Q: What does DFT (r2SCAN) give for SrGe2P2 (P42mc) (temperature: 300)?
A: The largest principal value of the r2SCAN BTE lattice thermal conductivity tensor at room temperature is 1.55 W/m·K, the directionally averaged lattice thermal conductivity κl at room temperature for a monoisotopic composition (Peierls–Boltzmann equation, r2SCAN) is 1.54 W/m·K, the four-phonon scattering rate of heat-carrying phonons normalized to their total rate at room temperature (Boltzmann equation, r2SCAN functional) is 13 % and the phonon mean-free-path at a normalised accumulated thermal conductivity of 0.5 at room temperature (Peierls–Boltzmann equation, r²SCAN) is 33.9 nm.

Q: What does derived from strained cells' stresses (r²SCAN+rVV10) give for NaInSe₂ (R3̄m, No. 166) (temperature: 600, carriers: electrons, doping: 19)?
A: The compressional wave speed cL is 4.0 km/s.